Compound & Case & Method & Remark & Result \\
\hline
β-Si3N4(0001) with 6.0 NH2 and 6.0 NH per nm² & band of the rock of CH2 bonded to C and N (mixed with the rock of CH3 bonded to C; the higher in wavenumber of 2 such; one mode per cell) at the reacting site after the step N-H* + Hf(NEtMe)4 → N-Hf(NEtMe)3* + HNEtMe, 1.5 nm² cell & PBEsol & not checked against measurements; the product may have lower forms; rough, from few k-points & in-plane infrared intensity I$_{x}$ + I$_{y}$ per cell 15 km/mol \\
amorphous SiO2 with 4.1 OH per nm² & band of the Si-O stretch of OH bonded to Si (mixed with the motion of the slab's own bonds; the lower in wavenumber of 2 such; one mode per cell) at the reacting site before the step O-H* + SiH2I2 → O-SiH2I* + HI, 1.5 nm² cell & PBEsol & not checked against measurements; one small patch, and a learned potential made the glass; less sure, as it couples to atoms that were held & per-cell infrared absorption intensity for light polarized normal to the surface 6.9 km/mol \\
hydrogen-terminated Si(110) surface & band of the Si-H stretch of SiH bonded to Ge and two Si (one mode per cell) at the reacting site before the step H* + H* → H2(g) (at two bonded surface atoms (Ge-H and Ge-H)), 1.3 nm² cell & r2SCAN+rVV10 & not checked against measurements; this method's intensities are noisy on Si and Ge, and weak ones by twofold or more & per-cell infrared absorption intensity for light polarized normal to the surface 10 km/mol \\
clean GaN(0001)-2×2 with Ga adatoms & band of the wag of H bonded to two Ga (mixed with the bend of GaH bonded to three N; one mode per cell) at the reacting site after the step H2(g) → H* + H* (at an adatom and the nearest rest atom (bare Ga and bare Ga)), 1.0 nm² cell & rev-vdW-DF2 & not checked against measurements; the product may have lower forms; less sure, as it couples to atoms that were held & per-cell infrared absorption intensity for light polarized normal to the surface 0.0 km/mol \\
(2×1)-reconstructed Ge(100) surface with each dimer atom capped by a single Cl & band of the Ge-Cl stretch of Cl bonded to Ge (mixed with the motion of the slab's own bonds; 8 modes per cell), 1.3 nm² cell & rev-vdW-DF2 & not checked against measurements & per-cell infrared absorption intensity for light polarized normal to the surface 56 km/mol \\
hydroxylated m-HfO$_{2}$($\bar{1}$11) with 2.3 terminal and 2.3 bridging OH groups per nm² & band of the O-H stretch of OH bonded to Hf (2 modes per cell) at the reacting site before the step Mo(CO)6 → Mo(CO)5* + CO, 1.3 nm² cell & rev-vdW-DF2 & not checked against measurements & per-cell infrared absorption intensity for light polarized normal to the surface 24 km/mol \\
(0001)-oriented SiC (4H polytype) with one OH bonded to each uppermost silicon atom & band of the O-H stretch of weakly hydrogen-bonded OH bonded to Si (one mode per cell) at the reacting site after the step O-H* + SiMe3(NMe2) → O-SiMe3* + HNMe2, 1.0 nm² cell & r2SCAN+rVV10 & not checked against measurements; an idealized termination; the product may have lower forms & per-cell infrared absorption intensity for light polarized normal to the surface 19 km/mol \\